Computed values

When the reaction Hf(NMe2)* + F* + HNMe2(g) → Hf(NMe2)2* + HF(g) at a top Hf atom (originally bonded to 6 F; already out on the surface, 6.3 Å from its lattice site) on HfO2(-111) (monoclinic, fluorinated surface, 18.3 F/nm²) (surface: rebuilt, cell area: 1.31 nm²) is calculated with ωB97M-V//r2SCAN+rVV10 (remark: not checked against measurements; includes a rearrangement of the surface; the surface has many rebuilt forms, and lower ones may exist; the surface is metastable, as it has a lower form), the reaction energy of the ligand's uptake is 1.00 eV.
When the reaction La(OH)2* + Cl* + H2O(g) → La(OH)3* + HCl(g) at a top La atom (originally bonded to 8 Cl) on (10-10) surface of LaCl3 (simulation cell with a 1.96 nm² cross-section parallel to the surface) is calculated with ωB97M-V//r2SCAN+rVV10 (remark: not checked against measurements), the reaction energy of the ligand's uptake is 0.61 eV.